Calculated properties

Formula  System  Method  Remark  Result
unsupported (110) slab of rutile SnO2 (space group P42/mnm) containing 6 cation layers  2×1 lateral cell, bare surfaces  LDA on r2SCAN+rVV10 geometries  not checked against measurements  surface energy (mean of both faces) 1.36 J/m²; energy relative to the bulk rutile (P42/mnm) phase 304.3 meV per cation; magnitude of the difference between its faces' vacuum levels 0.00 eV
a free-standing (111) film of 5 cation layers cut from non-polar orthorhombic (Pbcn) HfO2  indexed on a 4.9 × 5.7 × 5.2 Å cell, at +3% biaxial strain, bare  PBEsol on r2SCAN+rVV10 geometries  not checked against measurements; it may have no barrier to the lower form; only metastable  surface energy (mean of both faces, relative to the equally strained crystal) 1.35 J/m²; energy relative to the bulk monoclinic (P21/c) phase without strain 625.0 meV per cation; magnitude of the difference between its faces' vacuum levels 0.00 eV
unsupported (101) slab of rutile GeO2 (space group P42/mnm) containing 6 cation layers  2×1 cell of 46 Å² with 2 (O → 2 F) exchanges per face  one-shot HSE06 on r2SCAN+rVV10 orbitals and geometries  not checked against measurements  surface energy (mean of both faces, relative to the crystal and free HF and H2O at 0 K) 0.60 J/m²; energy relative to the bulk rutile (P42/mnm) phase and free HF and H2O at 0 K 145.2 meV per cation; energy change from the bare film (per O replaced by 2 F, taking up HF and giving off H2O, negative if favorable) -1.445 eV; change in ionisation energy from the bare film (from the bulk band edge, mean of both faces) 1.37 eV
unsupported (011) nanosheet comprising 8 cationic layers of antipolar Pbca-Hf0.5Zr0.5O2  indexed with a = 10.0 Å, b = 5.2 Å, c = 5.1 Å, alternating Hf/Zr layers, coverage of 6 H2O per 73 Å² surface cell on each side  LDA on r2SCAN+rVV10 geometries  the same calculation in r2SCAN+rVV10 missed its lab check  surface energy (mean of both faces, relative to the crystal and free H2O at 0 K) -0.49 J/m²; energy change from the bare film (per H2O taken up, negative if favorable) -1.872 eV